Task: estimate the r²SCAN result for the (001) stannite Cu2BeSnS4 surface.
Answer: VBM depth below vacuum 4.84 eV

Q: What does r2SCAN+U give for the (10-2) surface plane of barium magnesium chromium fluoride BaMgCrF7 in P21/c, no. 14?
A: The VBM depth below vacuum is 6.78 eV.

Task: estimate the r2SCAN+rVV10 result for the (100) C6O2N4F6 surface in P21/c, no. 14.
Answer: VBM depth below vacuum 8.11 eV

Q: What does r²SCAN give for the (01-12) surface of CaBeO2 in P3121?
A: The VBM depth below vacuum is 5.37 eV.

Task: estimate the r2SCAN+U result for the (201) MnAlSbO5 surface in Pbam, no. 55.
Answer: VBM depth below vacuum 5.46 eV

Q: What does r2SCAN+rVV10 give for the (11-20) Mg4TeSe3 surface in R3m, no. 160?
A: The VBM depth below vacuum is 5.91 eV.

Q: What does r²SCAN give for the (101) BiMnS2Cl surface in Pnma, no. 62?
A: The VBM depth below vacuum is 5.89 eV.

Q: What does r²SCAN give for the (110) surface of K2ZnGeTe4 in I-42m?
A: The VBM depth below vacuum is 3.30 eV.

Q: What does r²SCAN give for the (100) surface plane of samarium vanadate (SmVO4) in I41/amd, no. 141 (remark: 4f levels left out)?
A: The VBM depth below vacuum is 7.47 eV.

Q: What does r²SCAN give for the (10-10) wurtzite manganese(II) selenide surface?
A: The VBM depth below vacuum is 5.64 eV.

Q: What does r²SCAN give for the (01-12) surface plane of nickel titanium fluoride NiTiF6 in R-3, no. 148?
A: The VBM depth below vacuum is 8.09 eV.

Task: estimate the r²SCAN result for the (10-14) TmIn(BO3)2 surface in R-3, no. 148 (remark: 4f levels left out).
Answer: VBM depth below vacuum 6.80 eV

Task: estimate the r²SCAN result for the (100) surface plane of calcium molybdenum oxide Ca3Mo2O7 in Cmc21, no. 36.
Answer: VBM depth below vacuum 2.06 eV

Q: What does r²SCAN give for the (101) surface of Cd2GeSe4 in I-42m?
A: The VBM depth below vacuum is 6.10 eV.

Q: What does r²SCAN give for the (112) surface of Mg2Zr5O12 in P-1?
A: The VBM depth below vacuum is 6.94 eV.

Q: What does r²SCAN give for the (102) BeZnSi2P4 surface in I-42m, no. 121?
A: The VBM depth below vacuum is 5.68 eV.

Q: What does r²SCAN give for the (001) surface plane of radium zirconium oxide RaZr2O5 in C2/m, no. 12?
A: The VBM depth below vacuum is 4.13 eV.

Q: What does r2SCAN+rVV10 give for the (100) surface of NaB3H8 in Pmn21?
A: The VBM depth below vacuum is 7.45 eV.

Q: What does r2SCAN+rVV10 give for the (100) rock-salt barium polonide surface?
A: The VBM depth below vacuum is 4.39 eV.

Q: What does r2SCAN+rVV10 give for the (101) surface of BaMnTe2 in Pnma?
A: The VBM depth below vacuum is 4.80 eV.

Q: What does r2SCAN+rVV10 give for the (001) surface plane of magnesium vanadium oxide MgV8O20 in P-1, no. 2?
A: The VBM depth below vacuum is 5.50 eV.

Task: estimate the r²SCAN result for the (21-31) β-tellurium trioxide surface.
Answer: VBM depth below vacuum 6.33 eV

Q: What does r2SCAN+rVV10 give for the (110) Al2SbAs surface in I-42d, no. 122?
A: The VBM depth below vacuum is 5.35 eV.

Task: estimate the r2SCAN+rVV10 result for the (102) surface of ZnBeSe2 in I-42d.
Answer: VBM depth below vacuum 6.12 eV

Q: What does r2SCAN+rVV10 give for the (001) surface plane of lithium zinc tin telluride Li2ZnSnTe4 in I-42m, no. 121?
A: The VBM depth below vacuum is 4.39 eV.

Q: What does r²SCAN give for the (11-20) surface of Cs2Ba(TeO3)2 in R-3m?
A: The VBM depth below vacuum is 5.38 eV.

Task: estimate the r2SCAN+rVV10 result for the (10-12) surface plane of strontium hexagallate (SrGa12O19) in P63/mmc, no. 194.
Answer: VBM depth below vacuum 5.31 eV

Q: What does r²SCAN give for the (11-20) surface plane of bismuth scandium sulfide Bi3ScS6 in R-3, no. 148?
A: The VBM depth below vacuum is 5.65 eV.

Q: What does r2SCAN+rVV10 give for the (11-20) surface of Mg4HgS5 in R3m?
A: The VBM depth below vacuum is 6.03 eV.

Q: What does r2SCAN+rVV10 give for the (102) surface plane of lithium zinc indium telluride LiZn2InTe4 in I-42m, no. 121?
A: The VBM depth below vacuum is 5.49 eV.

Q: What does r²SCAN give for the (110) cubic zinc(II) selenide surface?
A: The VBM depth below vacuum is 5.94 eV.
Experiment gives the (110) surface of ZnSe (F-43m) an ionisation energy of 6.82 eV ((110) face, photothreshold).

Q: What does r2SCAN+rVV10 give for the (110) surface of In2TeSe4 in I4/m?
A: The VBM depth below vacuum is 5.59 eV.